According to transition-state theory on optB88-vdW//r²SCAN+rVV10, the reaction RuO4 → RuO3* + O* at a full inhibitor layer of benzotriazole (bound by benzotriazole → C6H4N3* + ½ H2; 4.7 per nm²) on bare Cu(111) (1.48 nm² cell, gas at 10 Pa) (remark: not checked against measurements; from a constrained structure, not a true saddle; the adsorbed precursor is ionized, so this holds only at about one per cell; the inhibitors move aside, over an unknown barrier; the rate leaves out the wait in a deeper state, so may be far too fast; the top may be a constrained point on the way into the layer; with estimated vibrations) has a log10(k/s⁻¹) from the adsorbed state at 250 °C of -3.7.

At the transition-state theory on optB88-vdW//r²SCAN+rVV10 level, the reaction [C5H7O2]* + Ru(EtCp)2 → EtCp* + [C5H7O2]Ru(EtCp)* (Ru(EtCp)2 = bis(ethylcyclopentadienyl)ruthenium) at a full inhibitor layer of acetylacetone (enol) (bound by Hacac + OH* → C5H7O2* + H2O; 3.0 per nm²) on hydroxylated monoclinic ZrO2(-111), with 4.5 bridging OH per nm² (1.33 nm² cell, gas at 10 Pa) (remark: not checked against measurements; from a constrained structure, not a true saddle; with estimated vibrations) shows a log10(k/s⁻¹) from the adsorbed state at 250 °C of -44.5.